Within RPBE on r²SCAN geometries, amorphous Ru₅₀Zr₅₀ with one Zr atom replaced by Ag (sample mean, one value per site) (remark: not checked against measurements; a learned potential made the glass; some hops end in hardly any well; only 1 site gave a value; sites were chosen for an easy hop of the host's atom) is found to have an Em into a neighbouring V_Zr of 0.29 eV.
Within r2SCAN meta-GGA, amorphous Ru₅₀Zr₅₀ with one Zr atom replaced by Li (sample mean, one value per site) (remark: not checked against measurements; a learned potential made the glass; some hops end in hardly any well; only 1 site gave a value; sites were chosen for an easy hop of the host's atom) is found to have an Em into a neighbouring V_Zr of 0.17 eV.